{"compound": "gaseous BMe(AsH3)", "system": "name: (arsine)(methyl)boron", "method": "ωB97M-V//ωB97X-D3(BJ)", "remark": "a ground state's spin is unsure", "boron 2s content of the orbital vacated by vertical electron removal [%]": 36, "boron 2p content of the orbital vacated by vertical electron removal [%]": 34, "hydrogen 1s content of the orbital vacated by vertical electron removal [%]": 9, "arsenic 4p content of the orbital vacated by vertical electron removal [%]": 6, "carbon 2p content of the orbital vacated by vertical electron removal [%]": 5, "proportion of the orbital vacated on vertical ionisation lying outside the occupied shells of the free atoms [%]": 4}